DFT results

crystal & space group & case & functional & remark & magnetic moment [μ_B/atom] \\
\hline
Ba3NiS4 & R-3c, no. 167 & - & DFT-PBEsol & - & 0.25 \\
Cs2OsCl6(111) surface & Fm-3m, no. 225 & 11.7 Å thick layer & DFT (LDA) & - & 0.22 \\
CrRhAs(10-10) surface & P-62m, no. 189 & 16.6 Å thick layer & DFT-PBEsol & not the ground state & 1.15 \\
SrCaCu2Cl8 & I422, no. 97 & - & DFT-HSE06 & - & 0.17 \\
BaCuCrAs2 & I-4m2, no. 119 & - & WC & - & 0.60 \\
Ta2CrS6 & P-31m, no. 162 & - & HSE06+D3(BJ) & - & 0.22 \\
WIrCo2(110) surface & Cmcm, no. 63 & 9.1 Å thick layer & DFT-PBEsol & - & 0.31 \\
Nb3CoC4 & Pm-3m, no. 221 & - & DFT-HSE06 & - & 0.12 \\
Cs2VF4(001) surface & I4/mmm, no. 139 & 14.6 Å thick layer & vdW-DF2 & not the ground state; doubtful: the k-mesh, or the interpolation on it, may be too coarse & 0.42 \\
PuOBr(100) surface & P4/nmm, no. 129 & 4.0 Å thick layer & HSEsol & - & 1.67 \\
TaFe4Al3(110) surface & P4/mmm, no. 123 & 8.3 Å thick layer & DFT-r2SCAN & - & 0.99 \\
Mn8Co3NiAl4 & P-43m, no. 215 & - & DFT-HSE06 & doubtful & 0.43 \\
SmB2C2(101) surface & P4/mbm, no. 127 & 7.6 Å thick layer & DFT-PBEsol & - & 1.15 \\
Fe5Co3(100) surface & I4/mmm, no. 139 & 7.9 Å thick layer & WC & - & 2.35 \\
UIr2Si2(100) surface & P4/nmm, no. 129 & 8.1 Å thick layer & DFT-HSE06 & not the ground state & 0.48 \\
Co & P6/mmm & (0001) surface, 5.6 Å film & DFT-PBEsol & - & 1.73 \\
MoVPt2Se8 & P2, no. 3 & - & MN15-L & doubtful & 0.07 \\
Gd2CoAl4Ge2(100) surface & I4/mmm, no. 139 & 8.2 Å thick layer & DFT-PBEsol & - & 1.62 \\
Pt4Ni(110) surface & I4/m, no. 87 & 4.3 Å thick layer & DFT-r2SCAN & - & 0.66 \\
CsCrSe2(11-20) surface & R-3m, no. 166 & 9.6 Å thick layer & EV93 & - & 0.75 \\
PuGa2 & Fd-3m, no. 227 & - & TM & - & 1.84 \\
ScFe4P2 & P42/mnm & (100) surface, 10.2 Å film & HISS & - & 1.55 \\
zircon-type HoVO4(100) surface & - & 7.1 Å thick layer & TASK & - & 0.67 \\
PdFeOTe(101) surface & P4/nmm, no. 129 & 3.5 Å thick layer & DFT-r2SCAN & doubtful: the cells may differ in a second way, such as a distortion that only some of them made, so their differences needn't come from the stated change & 0.93 \\